DFT results

Task: estimate the PBEsol result for T2-MgAl<sub>2</sub>C<sub>2</sub>.
Answer: electron band mass 0.36 m0

Task: estimate the PBEsol result for Nowotny–Juza LiZnP ((001) biaxial strain, ε = -2%).
Answer: electron band mass 0.31 m0

Q: What does PBE give for Al<sub>4</sub>SbAs<sub>3</sub> (P-43m, #215)?
A: The electron band mass is 0.13 m0.

Task: estimate the PBE result for Ga<sub>3</sub>Al<sub>5</sub>N<sub>8</sub> (Cm, #8) ((001) biaxial strain, ε = -0.5%).
Answer: electron band mass 0.30 m0